crystal & system & functional & remark & quadrupole coupling C_Q of ¹¹⁵In [MHz] \\
\hline
low-density amorphous InGaZnO4 (5.53 g/cm³) & In atom (bonded to 5 O at 2.06 to 2.18 Å), defect-free quenched configuration #8 & r2SCAN with semicore states & such values missed their lab check, which had only other elements; a learned potential made the glass & -213 \\